First-principles data

We ran r2SCAN on tetragonal Sc₂Pt₃AuSi₄ (P-4m2) and found that its mean Bader basin volume (Sc) is 11.8 Å³, its mean Bader basin volume (Pt) is 25.4 Å³, its mean Bader basin volume (Au) is 21.0 Å³ and its mean Bader basin volume (Si) is 11.4 Å³.